Simulation summary

[transition-state theory on optB88-vdW//r2SCAN+rVV10] amorphous HfO2 with 6.7 OH/nm², reaction HfI4 → HfI4* (between the inhibitors) at a full inhibitor layer of (dimethylamino)trimethylsilane (bound by SiMe3(NMe2) + H* → SiC3H9* + C2H7N; 2.5 per nm²), less one molecule per cell,, 1.19 nm² cell, gas at 10 Pa (remark: not checked against measurements; a higher saddle may lie on the way; a lower path may exist; from a constrained structure, not a true saddle; one patch of a glass that a learned potential made; the top may be a constrained point on the way into the layer; with estimated vibrations): decadic logarithm of the rate coefficient in s⁻¹ for reaction out of the adsorbed state at 250 °C = 5.3
[transition-state theory on HSE06-D3(BJ)//r2SCAN+rVV10] amorphous SiO2 dried to 1.4 free OH per nm², with strained Si atoms exposed, reaction O-H* + HfCl4 → O-HfCl3* + HCl, 1.45 nm² cell, gas at 10 Pa (remark: r2SCAN+rVV10 missed its lab check on sticking probabilities; a lower path may exist; one patch of a glass that a learned potential made; the slab has a lower form; with estimated vibrations): decadic logarithm of the rate coefficient in s⁻¹ for reaction out of the adsorbed state at 250 °C = 4.4
[transition-state theory on optB88-vdW//r2SCAN+rVV10] TiN(111) with θ(O) = 1 at the next N sites and θ(H) = 1/3 on top of the O, reaction O-[C6H11]* + Ru(EtCp)2 → O-Ru(EtCp)* + [C6H11]EtCp (Ru(EtCp)2 = bis(ethylcyclopentadienyl)ruthenium) at a full inhibitor layer of 3-hexyne (bound by hexyne + H* → C6H11*; 3.1 per nm²), less one molecule per cell,, 1.62 nm² cell, gas at 10 Pa (remark: not checked against measurements; a surface atom is drawn up, over an unknown barrier; from a constrained structure, not a true saddle; other bonds change too; with estimated vibrations): decadic logarithm of the rate coefficient in s⁻¹ for reaction out of the adsorbed state at 250 °C = -36.0
[transition-state theory on HSE06-D3(BJ)//r2SCAN+rVV10] hydroxylated (0001) surface of wurtzite ZnO with 5.6 bridging OH groups per nm², reaction O-[C3H9Si]* + MoO2Cl2 → O-MoOCl2(O[C3H9Si])* at a full inhibitor layer of (dimethylamino)trimethylsilane (bound by SiMe3(NMe2) + H* → SiC3H9* + C2H7N; 2.8 per nm²), less one molecule per cell,, 1.44 nm² cell, gas at 10 Pa (remark: not checked against measurements; an unconfirmed saddle; other bonds change too; the polar slab has an unscreened field; with estimated vibrations): decadic logarithm of the rate coefficient in s⁻¹ for reaction out of the adsorbed state at 400 °C = -5.3
[transition-state theory on rev-vdW-DF2//r2SCAN+rVV10] NH2/NH-terminated amorphous Si3N4 (4.3 NH2/nm², 4.3 NH/nm²), reaction [C9H21NO3Si]H* + Ru(EtCp)2 → [C9H21NO3Si]Ru(EtCp)* + EtCpH (Ru(EtCp)2 = bis(ethylcyclopentadienyl)ruthenium) at a full inhibitor layer of (3-aminopropyl)triethoxysilane (bound by APTES → SiC9H22NO3* + H*; 1.7 per nm²), less one molecule per cell,, 1.16 nm² cell, gas at 10 Pa (remark: not checked against measurements; its edge-sharing tetrahedra may be unusually reactive; one patch of a glass that a learned potential made; the slab has a lower form; with estimated vibrations): decadic logarithm of the rate coefficient in s⁻¹ for reaction out of the adsorbed state at 250 °C = -16.9
[transition-state theory on rev-vdW-DF2//r2SCAN+rVV10] Cu (111), bare, reaction [C4H9S]* + SiH2(NEt2)2 → NEt2* + [C4H9S]SiH2(NEt2) (SiH2(NEt2)2 = bis(diethylamino)silane) at a full inhibitor layer of butanethiol (bound by BuSH → C4H9S* + ½ H2; 6.1 per nm²), 1.48 nm² cell, gas at 10 Pa (remark: not checked against measurements; a surface atom is drawn up, over an unknown barrier; from a constrained structure, not a true saddle; with estimated vibrations): decadic logarithm of the rate coefficient in s⁻¹ for reaction out of the adsorbed state at 250 °C = -18.1
[transition-state theory on HSE06-D3(BJ)//r2SCAN+rVV10] Si(110):H with one Si–H bond per top-layer atom, reaction Si-H* + Si3H8 → Si-SiH2(SiH3)* + SiH4, 1.25 nm² cell, gas at 10 Pa (remark: r2SCAN+rVV10 missed its lab check on sticking probabilities; with estimated vibrations): decadic logarithm of the rate coefficient in s⁻¹ for reaction out of the adsorbed state at 250 °C = -10.8
[transition-state theory on rev-vdW-DF2//r2SCAN+rVV10] W(110) with a (2×1) overlayer of 0.5 ML O in threefold hollow sites, reaction MoO2Cl2 → MoO2Cl* + Cl* at a full inhibitor layer of aniline (bound by aniline → C6H6N* + ½ H2; 3.5 per nm²), 1.70 nm² cell, gas at 10 Pa (remark: not checked against measurements; from a constrained structure, not a true saddle; the top may be a constrained point on the way into the layer; with estimated vibrations): decadic logarithm of the rate coefficient in s⁻¹ for reaction out of the adsorbed state at 400 °C = 6.7
[transition-state theory on rev-vdW-DF2//r2SCAN+rVV10] clean C54-TiSi2(001), reaction Hf(NMe2)4 → C8H23HfN4* + H* (by C-H scission; Hf(NMe2)4 = tetrakis(dimethylamido)hafnium) at a full inhibitor layer of butanethiol (bound by BuSH → C4H9S* + H*; 5.1 per nm²), 1.57 nm² cell, gas at 10 Pa (remark: not checked against measurements; a higher saddle may lie on the way; an unconfirmed saddle; the slab has a lower form; with estimated vibrations): decadic logarithm of the rate coefficient in s⁻¹ for reaction out of the adsorbed state at 250 °C = -23.1, log10 γ (γ = reaction probability per collision) at 250 °C = -38.7
[transition-state theory on rev-vdW-DF2//r2SCAN+rVV10] bare Mo(110), reaction MoO2Cl2 → MoO2Cl2* (between the inhibitors) at a full inhibitor layer of butanethiol (bound by BuSH → C4H9S* + ½ H2; 5.9 per nm²), less one molecule per cell,, 1.54 nm² cell, gas at 10 Pa (remark: not checked against measurements; from a constrained structure, not a true saddle; the adsorbed precursor is ionized, so this holds only at about one per cell; the top may be a constrained point on the way into the layer; with estimated vibrations): decadic logarithm of the rate coefficient in s⁻¹ for reaction out of the adsorbed state at 400 °C = 9.3
[transition-state theory on optB88-vdW//r2SCAN+rVV10] Ru (0001), bare, reaction [C6H17N2Si]* + RuCp2 → C5H5* + [C6H17N2Si]Ru(C5H5)* (RuCp2 = bis(cyclopentadienyl)ruthenium) at a full inhibitor layer of bis(dimethylamino)dimethylsilane (bound by SiMe2(NMe2)2 → SiC6H17N2* + ½ H2; 1.9 per nm²), less one molecule per cell,, 1.57 nm² cell, gas at 10 Pa (remark: not checked against measurements; from a constrained structure, not a true saddle; with estimated vibrations): decadic logarithm of the rate coefficient in s⁻¹ for reaction out of the adsorbed state at 250 °C = -3.3
[transition-state theory on rev-vdW-DF2//r2SCAN+rVV10] disordered RuO2 layer on Ru(0001), with 3.8 OH per nm² (a model of ruthenium's native oxide), reaction HfCp2Cl2 → Hf(C5H5)Cl2* + C5H5* (with further changes of bonds; HfCp2Cl2 = dichlorobis(cyclopentadienyl)hafnium), 1.57 nm² cell, gas at 10 Pa (remark: this method missed its lab check on sticking probabilities; a lower path may exist; includes a rearrangement of the surface; its electronic state is in doubt; one patch of a glass that a learned potential made; other bonds change too; with estimated vibrations): decadic logarithm of the rate coefficient in s⁻¹ for reaction out of the adsorbed state at 250 °C = 4.5
[transition-state theory on HSE06-D3(BJ)//r2SCAN+rVV10] a-MoO3 with 4.1 OH/nm² (Mo native oxide model), reaction [C5H5N]* + Ru(tmm)(CO)3 → [C5H5N]Ru(tmm)(CO)2* + CO (Ru(tmm)(CO)3 = tricarbonyl(trimethylenemethane)ruthenium) at a full inhibitor layer of pyridine (bound by pyridine → C5H4N* + H*; 2.0 per nm²), 1.46 nm² cell, gas at 10 Pa (remark: not checked against measurements; a structure isn't fully relaxed; from a constrained structure, not a true saddle; one patch of a glass that a learned potential made; with estimated vibrations): decadic logarithm of the rate coefficient in s⁻¹ for reaction out of the adsorbed state at 250 °C = -9.9
[transition-state theory on HSE06-D3(BJ)//r2SCAN+rVV10] amorphous Al2O3 with 7.2 OH/nm², reaction [C6H5O3P]H* + MoCl5 → [C6H5O3P]MoCl4* + HCl at a full inhibitor layer of phenylphosphonic acid (bound by PhPO3H2 + OH* → PC6H6O3* + H2O; 3.6 per nm²), less one molecule per cell,, 1.11 nm² cell, gas at 10 Pa (remark: not checked against measurements; an unconfirmed saddle; one patch of a glass that a learned potential made; the reference layer relaxed to a lower form; the slab has a lower form; with estimated vibrations): decadic logarithm of the rate coefficient in s⁻¹ for reaction out of the adsorbed state at 400 °C = -3.6